formula & system & theory & remark & result \\
\hline
non-crystalline In-Ga oxide of metal composition In:Ga = 1:5 & Ga atom (bonded to 5 O; to 4 O without the defect; 3.49 Å from the defect) at interstitial H (charge +1; as a hydroxyl; nearest metals Ga at 2.3 Å, Ga at 2.5 Å, In at 2.8 Å, Ga at 2.8 Å and In at 3.3 Å) & r2SCAN meta-GGA & such values missed their lab check; a learned potential made the glass; includes a lasting rearrangement of the glass & gallium-71 quadrupolar coupling C_Q 22.8 MHz; quadrupolar asymmetry parameter ηQ 0.37 \\
amorphous multicomponent oxide with In, Ga and Zn cations in a mole ratio of 1:4:1 & Ga atom (bonded to 5 O; 2.72 Å from the defect) at interstitial H (charge -1; as H on metal; nearest metals In at 1.8 Å, Ga at 2.2 Å, Ga at 2.5 Å, Ga at 2.7 Å and In at 2.8 Å) & r2SCAN meta-GGA & such values missed their lab check; a learned potential made the glass; usually not the lowest form at this charge; includes a lasting rearrangement of the glass & gallium-71 quadrupolar coupling C_Q -8.6 MHz; quadrupolar asymmetry parameter ηQ 0.12 \\
non-crystalline Ga-Zn oxide of metal composition Ga:Zn = 1:1 & Ga atom (bonded to 5 O; to 4 O without the defect; 2.78 Å from the defect) at interstitial H (charge +1; as a hydroxyl; nearest metals Zn at 2.2 Å, Zn at 2.5 Å, Ga at 2.7 Å, Zn at 2.7 Å and Ga at 2.8 Å) & HSE06 on r²SCAN geometries & such values missed their lab check; a learned potential made the glass; includes a lasting rearrangement of the glass & gallium-71 quadrupolar coupling C_Q 11.3 MHz \\
amorphous form of InGaZnO4 & Ga atom (bonded to 4 O; 3.27 Å from the defect) at an O vacancy with one H 2.2 Å away (charge -1; as H on metal; the missing O was bonded to 1 Ga and 2 Zn; the metals nearest to the vacant site are Zn at 1.6 Å, Ga at 1.7 Å, Zn at 1.7 Å, Zn at 2.7 Å and Zn at 3.3 Å) & LAK on r²SCAN geometries & such values missed their lab check; a learned potential made the glass; it may ionize in a larger cell; metals trap two of the electrons, and in HSE06 such forms are almost never as stable as charge +1 & gallium-71 quadrupolar coupling C_Q 15.5 MHz \\
non-crystalline In-Ga oxide of metal composition In:Ga = 1:2 & Ga atom (bonded to 4 O; 2.79 Å from the defect) at an O vacancy holding two H (charge +2; as one H on metal and a hydroxyl; the missing O was bonded to 3 Ga; nearest metals Ga at 2.0 Å, Ga at 2.1 Å, Ga at 2.3 Å, Ga at 2.8 Å and Ga at 3.1 Å) & LAK on r²SCAN geometries & such values missed their lab check; a learned potential made the glass; the sign means little, as η is near 1 & gallium-71 quadrupolar coupling C_Q 21.1 MHz \\
amorphous In-Ga-Zn oxide (In:Ga:Zn = 2:3:1) & Ga atom (bonded to 4 O; 3.22 Å from the defect) at interstitial H (charge -1; as a hydroxyl; nearest metals Zn at 2.3 Å, Ga at 2.5 Å, In at 2.7 Å, In at 3.0 Å and Ga at 3.1 Å) & r2SCAN meta-GGA & such values missed their lab check; a learned potential made the glass; it may ionize in a larger cell; metals trap two of the electrons, and in HSE06 such forms are almost never as stable as charge +1; includes a lasting rearrangement of the glass & gallium-71 quadrupolar coupling C_Q 18.2 MHz; quadrupolar asymmetry parameter ηQ 0.82 \\
amorphous form of Ga2O3 & Ga atom (bonded to 4 O at 1.81 to 1.89 Å), no defects, quench #7 & r2SCAN meta-GGA & such values missed their lab check; a learned potential made the glass & gallium-71 quadrupolar coupling C_Q 20.3 MHz; quadrupolar asymmetry parameter ηQ 0.80 \\
non-crystalline Ga-Zn oxide of metal composition Ga:Zn = 2:1 & Ga atom (bonded to 5 O; 3.03 Å from the defect) at interstitial H (charge -1; as a hydroxyl; nearest metals Ga at 2.5 Å, Ga at 2.5 Å, Ga at 2.6 Å, Ga at 3.0 Å and Ga at 3.1 Å) & r2SCAN meta-GGA & such values missed their lab check; a learned potential made the glass; metals trap two of the electrons; includes a lasting rearrangement of the glass & gallium-71 quadrupolar coupling C_Q -15.2 MHz; quadrupolar asymmetry parameter ηQ 0.53 \\
non-crystalline In-Ga oxide of metal composition In:Ga = 1:1 & Ga atom (bonded to 4 O; 3.71 Å from the defect) at an O vacancy (charge 0; the missing O was bonded to 2 In and 1 Ga; nearest metals Ga at 1.6 Å, In at 2.0 Å, In at 2.3 Å, In at 3.6 Å and In at 3.7 Å) & r2SCAN meta-GGA & such values missed their lab check; a learned potential made the glass; the sign means little, as η is near 1 & gallium-71 quadrupolar coupling C_Q -18.5 MHz; quadrupolar asymmetry parameter ηQ 0.98 \\
amorphous Ga-Zn oxide (Ga:Zn = 5:1) & Ga atom (bonded to 4 O; 3.54 Å from the defect) at interstitial H (charge -1; as H on metal; nearest metals Ga at 1.6 Å, Zn at 2.2 Å, Zn at 2.8 Å, Ga at 2.9 Å and Ga at 3.0 Å) & LAK on r²SCAN geometries & such values missed their lab check; a learned potential made the glass; usually not the lowest form at this charge; the sign means little, as η is near 1 & gallium-71 quadrupolar coupling C_Q 18.3 MHz \\
amorphous multicomponent oxide with In, Ga and Zn cations in a mole ratio of 3:2:1 & Ga atom (bonded to 4 O; 2.39 Å from the defect) at interstitial H (charge +1; as a hydroxyl; nearest metals Ga at 2.4 Å, Zn at 2.5 Å, Ga at 2.8 Å, Zn at 2.9 Å and Ga at 3.1 Å) & HSE06 on r²SCAN geometries & such values missed their lab check; a learned potential made the glass & gallium-71 quadrupolar coupling C_Q -16.4 MHz \\
amorphous In-Ga-Zn oxide (In:Ga:Zn = 1:3:6) & Ga atom (bonded to 4 O at 1.84 to 1.89 Å), defect-free, quenched sample 5 & r2SCAN meta-GGA & such values missed their lab check; a learned potential made the glass & gallium-71 quadrupolar coupling C_Q 20.8 MHz; quadrupolar asymmetry parameter ηQ 0.63 \\
non-crystalline Ga-Zn oxide of metal composition Ga:Zn = 1:2 & Ga atom (neighbours O at 1.87, 1.90, 2.04 and 2.04 Å; H at 1.66 Å; nearest metal Zn at 2.96 Å; 1.66 Å from the defect) at interstitial H (charge -1; as H on metal; nearest metals Ga at 1.7 Å, Zn at 1.7 Å, Ga at 2.6 Å, Zn at 2.9 Å and Zn at 3.3 Å) & LAK on r²SCAN geometries & such values missed their lab check; a learned potential made the glass; usually not the lowest form at this charge & gallium-71 quadrupolar coupling C_Q -7.3 MHz; quadrupolar asymmetry parameter ηQ 0.58 \\